We ran RPBE on r²SCAN+rVV10 geometries on lone Re atom on a substrate-free pristine 1T-SnS₂ single layer (remark: not checked against measurements; a lower state that displaces an atom of the sheet isn't counted) and found that its penetration barrier through the sheet from the most stable site is 2.20 eV.

When one Zr atom on free-standing monolayer 1H-MoSe2 with one Mo vacancy is calculated with r²SCAN+rVV10 (remark: not checked against measurements; leaving the opening costs more), the penetration barrier through the sheet from the most stable site is 6.44 eV.

We ran HSE06+rVV10 on r²SCAN+rVV10 geometries on one tin atom on free-standing monolayer 1H-MoTe₂ with one molybdenum vacancy (remark: not checked against measurements; leaving the opening costs more) and found that its penetration barrier through the sheet from the most stable site is 2.09 eV.

When single Mg atom on freestanding pristine monolayer InSe is calculated with r²SCAN+rVV10 (remark: not checked against measurements; may not be converged; a lower state that displaces an atom of the sheet isn't counted), the penetration barrier through the sheet from the most stable site is 1.17 eV.

When one Cr atom on free-standing pristine monolayer 1H-WSe2, at 6% biaxial tension is calculated with HSE06+rVV10 on r²SCAN+rVV10 geometries (remark: not checked against measurements; the top is a crossing of two electronic states), the penetration barrier through the sheet from the most stable site is 1.10 eV.

When lone scandium atom on a free-standing one-layer 1H-MoTe₂ membrane with one vacant Te column (two Te atoms missing) is calculated with HSE06+rVV10 on r²SCAN+rVV10 geometries (remark: not checked against measurements; leaving the opening costs more; at its deepest site the atom has taken the place of one Mo, which it pushed off), the penetration barrier through the sheet from the most stable site is 1.46 eV.

We ran HSE06+rVV10 on r²SCAN+rVV10 geometries on Sc single atom + V_S(top) + V_S(bottom), nearest pair, in free-standing 1T-PtS₂ monolayer (remark: not checked against measurements; the empty opening is metastable; leaving the opening costs more; a lower state that displaces an atom of the sheet isn't counted) and found that its penetration barrier through the sheet from the most stable site is 0.24 eV.

When single V atom on bicrystalline freestanding monolayer h-BN, 21.8° tilt boundary, 5-7 ring structure with N-N bonds is calculated with rev-vdW-DF2 on r²SCAN+rVV10 geometries (remark: not checked against measurements), the penetration barrier through the sheet from the most stable site is 2.91 eV.

When one zirconium atom on free-standing monolayer 1H-MoTe₂ with one molybdenum vacancy is calculated with r²SCAN+rVV10 (remark: not checked against measurements; leaving the opening costs more), the penetration barrier through the sheet from the most stable site is 6.43 eV.

When one N atom on free-standing monolayer h-BN with a single B vacancy whose 3 rim atoms are replaced by O is calculated with rev-vdW-DF2 on r²SCAN+rVV10 geometries (remark: r2SCAN+rVV10 missed the one such barrier measured; the highest hop lies on one face, not in the crossing; the atom probably desorbs more easily than it passes; the top is a crossing of two spin states, not a saddle; changing places with one of the sheet's atoms may be far easier; a lower state that displaces an atom of the sheet isn't counted; partly strain, at r2SCAN+rVV10's lattice constant), the barrier to pass through the sheet from its deepest site is 1.37 eV.

We ran RPBE-D3(0) on r²SCAN+rVV10 geometries on one O atom on free-standing graphene with a divacancy whose 4 rim atoms each carry one H (remark: r2SCAN+rVV10 missed the one such barrier measured; only between two bound sites, not for getting free; a lower state that displaces an atom of the sheet isn't counted; partly strain, at r2SCAN+rVV10's lattice constant) and found that its barrier to pass through the sheet from its deepest site is 0.81 eV.

When Rh single atom + V_S(top) + V_S(bottom), nearest pair, in free-standing 1T-ZrS₂ monolayer is calculated with RPBE on r²SCAN+rVV10 geometries (remark: not checked against measurements; the empty opening is metastable; assumes that the spin changes freely; leaving the opening costs more), the penetration barrier through the sheet from the most stable site is 1.07 eV.

We ran rev-vdW-DF2 on r²SCAN+rVV10 geometries on single Ga atom on free-standing monolayer 1H-WSe₂ with a V_WSe3 vacancy complex (one W and three neighbouring Se, cut from the upper face) (remark: not checked against measurements; leaving the opening costs more) and found that its penetration barrier through the sheet from the most stable site is 0.77 eV.